{"formula": "TiTa2N3", "sg": "I4/mmm", "xc": "PBEsol", "density of states within about 0.2 eV of the Fermi level [states/eV per atom]": 0.426, "shear modulus (Hill average) [GPa]": 160.9, "Young's modulus (Hill average) [GPa]": 415.9, "elastic constant C11 [GPa]": 552.5, "elastic constant C12 [GPa]": 332.3, "elastic constant C13 [GPa]": 133.2}
{"formula": "SrCaNbTiO₆", "sg": "F-43m, No. 216", "xc": "PBEsol", "density of states within about 0.2 eV of the Fermi level [states/eV per atom]": 0.204}
{"formula": "GePbCSn", "sg": "Pmm2", "xc": "MACE-MPA-0 (machine-learned potential)", "remark": "doubtful: it relaxed to a cell whose proportions differ from the given one's by over 8%", "volume [Å³/atom]": 23.6}
{"formula": "TaTiRu₂", "sg": "P4/mmm, No. 123", "case": "(100)-plane biaxial strain: +3%, cell clamped out of plane", "xc": "LDA", "density of states within about 0.2 eV of the Fermi level [states/eV per atom]": 0.853, "energy relative to the unstrained cell [meV/atom]": 45.79, "mean in-plane stress, positive in tension [GPa]": 15.60}
{"formula": "BaPbHf₂O₆", "sg": "Amm2, No. 38", "xc": "HSE06@PBE", "calculated smallest direct gap [eV]": 5.141}
{"formula": "Cd3MgSn2O8", "sg": "Pm", "case": "+2% biaxial strain in the (100) plane", "xc": "SevenNet-l3i5 (machine-learned potential)", "energy relative to the unstrained cell [meV/atom]": 6.374, "mean in-plane stress, positive in tension [GPa]": 3.861}
{"formula": "ordered Ge₀.₅Si₂.₅N₄", "sg": "Pm, No. 6", "case": "under uniaxial strain of -1% in the [010] direction", "xc": "GFN1-xTB (tight binding)", "volume [Å³/atom]": 11.5}
{"formula": "MgZrInC", "sg": "P-6m2, No. 187", "xc": "r2SCAN", "lattice constant a [Å]": 3.378, "lattice constant c [Å]": 14.89, "density [g/cm³]": 5.469, "mean distance to the nearest neighbour [Å]": 2.495}